Calculations on the cleavage of the Si–Si bond in the Si cluster model SiH$_{2}$(OH)-SiH(SiH$_{3}$)$_{2}$ by aqueous F⁻ (3 further explicit waters, etchant at 1 mol/L, associative path) with PBE0-D3(BJ)/SMD//B3LYP-D4 (remark: this method missed its lab check) yield a Gibbs energy barrier at 25 °C (largest rise from the reactants or any minimum reached first) of 41.8 kJ/mol and a log10 of the Eyring rate per bond in s⁻¹ (25 °C, 1 mol/L of etchant) of 5.5. Calculations on the reaction Al(CH3)3F* → Al(CH3)3* + F* on Al-terminated RuAl(100) precovered with 16.7 F per nm² (1.07 nm² cell) with RPBE//rev-vdW-DF2 (remark: the barrier may be far too high, as the path may not begin at the reactant's lowest pose; the saddle has no imaginary mode on a rigid slab; the surface itself rearranges; the layer rearranges into a higher form than its reference, and a lower one may exist; the search may have missed a lower arrangement of the layer; it binds differently on the clean surface) yield an energy of the transition state less that on the clean surface, both relative to the gas of 3.02 eV. With DFT (r2SCAN), we obtain for cleavage through a sheet of Ge on Si sites in the (110) plane of Si (space group Fd-3m) (1.19 Ge per nm² or 1 per 4 primitive cells of the plane, neutral cell, cut between atomic planes 1.92 Å apart) a traction (at a rigid opening of 0.25 Å) of 17.0 GPa, a traction (at a rigid opening of 0.45 Å) of 23.1 GPa, a traction (at a rigid opening of 0.65 Å) of 25.3 GPa, a traction (at a rigid opening of 0.72 Å) of 25.4 GPa, a traction (at a rigid opening of 0.9 Å) of 24.8 GPa and a traction (at a rigid opening of 1.4 Å) of 18.0 GPa. With DFT (PBEsol), we obtain for wurtzite AlN doped with 8.33% B on the cation sites ((0001) film at +1% biaxial strain, one quasi-random Al44B4N48 cell) (remark: not checked against measurements) a static permittivity perpendicular to c (at fixed strain) of 8.81 and a static permittivity along c (at fixed strain) of 10.38. Calculations on a Ga vacancy near the interface of Al2O3 on GaN(0001) (0.8 Å into the GaN from interface 1, the Ga face, (0001), of GaN against Al2O3, at a site bonded to 3 N + 1 O) with HISS (remark: one site in one model; a metastable level in HSE06; a broken-symmetry spin state; the same calculation in HSE06 missed its lab check) yield a transition level above valence band of GaN (0/-1) of 1.65 eV. With r²SCAN + a Boltzmann-Landauer line model, we obtain for a polycrystalline bcc W interconnect line with no liner (trench twice as deep as wide, 295 K, diffuse walls, grains as long as the conductor is wide) (remark: not checked against measurements; some of the line model's inputs missed their lab checks; the comparison may favor copper) a ratio of its resistance to that of a Cu line with a 1 nm liner (10 nm wide trench) of 2.11, a ratio of its resistance to that of a Cu line with a 1 nm liner (20 nm wide trench) of 2.62 and a ratio of its resistance to that of a Cu line with a 1 nm liner (50 nm wide trench) of 2.92. Calculations on a surface Hf atom (bonded to 6 O, and to Cl of the adsorbate; 1.7 Å below the adsorbate-free surface's top heavy atom) beside reacted SiH3Cl (split into SiH3 (on Hf and O) and Cl (on Hf)) on hydroxylated m-HfO$_{2}$($\bar{1}$11) with terminal and bridging OH coverages of 2.3 and 2.3 nm⁻² (coverage 0.76 per nm²) with PBEsol ΔSCF on r²SCAN+rVV10 geometries (remark: its lab check passed, but had no case like this; its calibration, in a metal, may not carry over; other products may be lower; less sure for a transition metal in a compound) yield a core-level Hf 4f7/2 binding energy (from the vacuum level of the adsorbate-free surface, calibrated to one measured line) of 21.06 eV. Calculations on the point defect Rh$_{Co}$ in alpha-cobalt with RPBE (remark: this method missed its lab check) yield a relaxation volume of 4.5 Å³, a slope of the formation energy with tensile biaxial strain in the (001) plane of -87 meV/% and a slope of the formation energy with tensile strain under uniaxial stress along [100] of -25 meV/%.